## ZrHfO4 [P-4m2]
DFT-PBEsol results
cell volume per atom: 11.0 Å³ per atom

## monoclinic MgMnS$_{2}$ [Cm]
PET-OMat-S (machine-learned potential) results
remark: not the ground state
cell volume per atom: 18.1 Å³ per atom